First-principles data

## MnRe3Ga4Si4 [I4mm]
DFT (PBEsol) results
aggregate shear-wave velocity VS: 3.777 km/s
Debye temperature from elastic constants: 525.4 K

## Cs₃RbAu₂P₂ [No. 6]
DFT (PBEsol) results
aggregate shear-wave velocity VS: 1.074 km/s
Debye temperature from elastic constants: 112.4 K

## Cs₂Li₄Br₃Cl₃ [No. 23]
HISS+SOC results
aggregate shear-wave velocity VS: 1.726 km/s
Debye temperature from elastic constants: 190.1 K

## Fe₆Al₃V₂Si [No. 65]
MACE-MPA-0 (machine-learned potential) results
aggregate shear-wave velocity VS: 4.125 km/s
Debye temperature from elastic constants: 605.8 K

## Li₂Ga₂SSe₃ [No. 5]
DFT (PBEsol) results
aggregate shear-wave velocity VS: 2.144 km/s
Debye temperature from elastic constants: 254.1 K

## FeRuCuAl₃ [No. 139]
PET-OMat-S (machine-learned potential) results
aggregate shear-wave velocity VS: 3.641 km/s
Debye temperature from elastic constants: 514.2 K

## Al5N4P [Imm2]
DFT (PBEsol) results
aggregate shear-wave velocity VS: 5.229 km/s
Debye temperature from elastic constants: 758.9 K

## La₃Au₃Sb₂AsH₃ [No. 146]
DFT (PBEsol) results
aggregate shear-wave velocity VS: 2.181 km/s
Debye temperature from elastic constants: 268.7 K

## Ca₂GdO₃ [No. 164]
DFT (PBEsol) results
remark: not the ground state
aggregate shear-wave velocity VS: 3.817 km/s
Debye temperature from elastic constants: 525.8 K

## AuInTe₂ [No. 1]
hybrid DFT (HSE06) results
aggregate shear-wave velocity VS: 1.120 km/s
Debye temperature from elastic constants: 115.2 K

## ordered AlP₀.₂As₀.₈ [No. 119]
DFT (PBEsol) results
aggregate shear-wave velocity VS: 3.432 km/s
Debye temperature from elastic constants: 403.8 K

## NbAg₃Au [No. 8]
PET-OMat-S (machine-learned potential) results
aggregate shear-wave velocity VS: 1.633 km/s
Debye temperature from elastic constants: 210.4 K

## Ca₂CN₂I₂ [No. 12]
vdW-DF-C09 results
aggregate shear-wave velocity VS: 1.727 km/s
Debye temperature from elastic constants: 198.1 K

## K₂AuBr₃Cl [No. 38]
DFT (PBEsol) results
aggregate shear-wave velocity VS: 1.294 km/s
Debye temperature from elastic constants: 135.1 K

## Ba6Se3TeS2 [C2/m]
MACE-MPA-0 (machine-learned potential) results
aggregate shear-wave velocity VS: 2.219 km/s
Debye temperature from elastic constants: 220.0 K

## K₃AlGa₂Sb₃H₃ [No. 8]
MACE-MPA-0+D3(BJ) (machine-learned potential) results
aggregate shear-wave velocity VS: 2.000 km/s
Debye temperature from elastic constants: 227.6 K

## Mg₂Cu₂AsP [No. 74]
MACE-MPA-0 (machine-learned potential) results
aggregate shear-wave velocity VS: 2.699 km/s
Debye temperature from elastic constants: 357.4 K

## PbScO2F [P21/m]
hybrid DFT (HSE06) results
aggregate shear-wave velocity VS: 1.981 km/s
Debye temperature from elastic constants: 258.7 K

## SrScAgS3 [Cmcm]
hybrid DFT (HSE06) results
aggregate shear-wave velocity VS: 2.430 km/s
Debye temperature from elastic constants: 291.1 K

## BaSrCaAs2 [Cmc21]
DFT (PBEsol) results
aggregate shear-wave velocity VS: 2.045 km/s
Debye temperature from elastic constants: 212.2 K

## WNi2 [Immm]
hybrid DFT (HSE06) results
aggregate shear-wave velocity VS: 2.906 km/s
Debye temperature from elastic constants: 422.8 K

## InPSSe₃ [No. 1]
DFT (PBEsol) results
aggregate shear-wave velocity VS: 1.628 km/s
Debye temperature from elastic constants: 181.0 K

## Rb₂K₂Sr₃CaAs₄ [No. 42]
DFT (PBEsol) results
aggregate shear-wave velocity VS: 1.621 km/s
Debye temperature from elastic constants: 162.2 K

## Tb₂MnCo₃Si₄ [No. 21]
PET-OMat-S (machine-learned potential) results
aggregate shear-wave velocity VS: 3.354 km/s
Debye temperature from elastic constants: 450.4 K

## ordered ZrSi₀.₅Ge₀.₅ [No. 31]
PET-MAD-S 1.6 (machine-learned potential) results
aggregate shear-wave velocity VS: 3.469 km/s
Debye temperature from elastic constants: 434.9 K

## Sr₂Sn₄Sb₃As [No. 8]
DFT (PBEsol) results
aggregate shear-wave velocity VS: 2.166 km/s
Debye temperature from elastic constants: 228.8 K

## Sr₄SbAs₃H₄ [No. 8]
DFT (PBEsol) results
aggregate shear-wave velocity VS: 2.162 km/s
Debye temperature from elastic constants: 253.9 K

## Zr₃Ti₃Mn₂CoPd₃ [No. 35]
SevenNet-l3i5 (machine-learned potential) results
aggregate shear-wave velocity VS: 1.905 km/s
Debye temperature from elastic constants: 253.8 K

## HfInN2 [P4/mmm]
PET-OMAD-S (machine-learned potential) results
aggregate shear-wave velocity VS: 2.879 km/s
Debye temperature from elastic constants: 416.6 K

## Sr2Ga2Si2PN5 [P1]
DFT (PBEsol) results
aggregate shear-wave velocity VS: 3.808 km/s
Debye temperature from elastic constants: 523.3 K

## AlIn₃Sb₂Bi₂ [No. 42]
PET-OMat-S (machine-learned potential) results
aggregate shear-wave velocity VS: 1.704 km/s
Debye temperature from elastic constants: 170.6 K

## LaBiRuAlO₆ [No. 146]
MACE-MPA-0 (machine-learned potential) results
aggregate shear-wave velocity VS: 2.481 km/s
Debye temperature from elastic constants: 361.7 K